Simulation summary

Within HSE06 hybrid DFT, the Al–Mg complex (Al(In)–Mg(In)) in bixbyite In2O3 (charge 0, spin 1/2, on the In site with 6 O at a mean 2.18 Å and the In site with 6 O at a mean 2.19 Å, about C1 symmetry, nucleus: In with 6 O at 2.10 to 2.26 Å, 3.93 Å from the atom with the most spin) (remark: a lower, rearranged state exists; the isotropic part lacks core polarization) is found to have a ¹¹⁵In HFC tensor principal value closest to zero of -30.4 MHz, a ¹¹⁵In A-tensor principal component (middle in magnitude) of -30.9 MHz and a largest-magnitude principal value of the ¹¹⁵In hyperfine tensor of -31.4 MHz.